Computed values

r2SCAN on r2SCAN+rVV10 geometries run on ZrO2(001) (monoclinic, hydroxylated, bridging OH at 7.5 nm⁻²), adsorbed product of the step O-H* + AlEt3 → O-AlEt2* + C2H6, adsorption density 0.93 nm⁻² (remark: the product may have lower forms) finished: shift of the vacuum level by the adsorbate (relative to the adsorbate-free surface) = 0.26 eV